First-principles data

With LAK on r²SCAN geometries, we obtain for an O atom (bonded to 2 Ga and 2 Zn at 1.88 to 2.47 Å) in amorphous Ga-Zn oxide (Ga:Zn = 1:1) (defect-free, quenched sample 7) (remark: such values missed their lab check; a learned potential made the glass) a quadrupole coupling C_Q of ¹⁷O of 3.40 MHz.

Calculations on wurtzite GaN with Be on 8.33% of the cation sites and Ge on 8.33% of the cation sites (stress-free, one quasi-random Ga40Be4Ge4N48 cell, lowest unconstrained path found for polarization reversal in 48 formula units) with HSE06 on r²SCAN+rVV10 geometries yield a calculated band gap (at the transition state) of 2.98 eV.

Calculations on a Si atom (bonded to 1 O at 1.66 Å and 3 Si at 2.34 to 2.39 Å; 2.4 Å from the defect's centre; 3.5 Å into the Si from the interface) at a Si vacancy (charge +2; 2.1 Å into the Si from the interface) in a stack of SiO2 on Si(001) with 1.5% biaxial tension with HSE06 ΔSCF (remark: atoms' shifts narrowly missed their lab check; one small model of the interface; atoms move off their sites; the frozen core made Si's shifts 12% too large in test molecules) yield a core-level Si 2p binding-energy shift (relative to the same atom without the defect) of 1.70 eV.

Calculations on the reaction Ru(acac)2(CO)2* → Ru(acac)2(CO)* + CO* on Al-terminated RuAl(100) precovered with 11.2 H per nm² (1.61 nm² cell, acac: acetylacetonate) with harmonic transition-state theory on RPBE//rev-vdW-DF2 (remark: any barrier to entering the layer is left out; may be too fast, as any rise to the separated fragments isn't counted) yield a log10 of the reaction probability per collision from the gas (300 °C, if the layer doesn't block it) of 0.0.

With ωB97M-V//r²SCAN+rVV10, we obtain for the reaction O-H* + Sb(OEt)3 → O-Sb(OEt)2* + EtOH (first ligand exchange) on hydroxylated monoclinic HfO2(-111), with 2.3 terminal OH and 2.3 bridging OH per nm² (1.31 nm² cell) (remark: r2SCAN+rVV10 missed its lab check on barriers; other bonds change too; the path ends above the lowest product, and the step's own rise may be far lower; the saddle may be that of another motion) an overall barrier (largest rise from any state to a later one, desorption included) of 1.30 eV.

With DD-PBE0, we obtain for an O vacancy in amorphous In-Ga-Sn-Zn oxide (In:Ga:Sn:Zn = 2:1:1:2) (remark: a learned potential made the glass; not checked against measurements) a standard deviation over sites of the lowest single-hop barrier (charge +2, the vacancy moves) of 0.33 eV.

With LDA on r²SCAN+rVV10 geometries, we obtain for a short-circuited Pt(111)/Hf0.5Zr0.5O2(111)/Pt(111) capacitor with the film in the ferroelectric Pca2_1 phase (6 cation planes thick, ordered alloy, fcc Pt strained to fit the film, abrupt single-domain model, polarization counted from cubic fluorite, with 1 O removed for each outermost cation at its top interface, at the top electrode) (remark: the same calculation in r2SCAN+rVV10 missed its lab check; an electrode reconstructed; includes any change in the interface's bonding) a change in the electron barrier on polarization switching (pointing away from the electrode minus toward it) of 0.38 eV.

Calculations on the reaction Br(g) → Br(surface) on initially bare Si(111), with adatoms and rest atoms (2×2), after adsorbing 11.7 Br per nm² (1.53 nm² cell) with r²SCAN+rVV10 (remark: this method missed its lab check on metals; a rebuilt layer, which a real surface needn't reach; this coverage is unstable against its neighbours, or a lower structure was missed) yield a mean reaction energy (from zero up to this coverage) of -2.97 eV.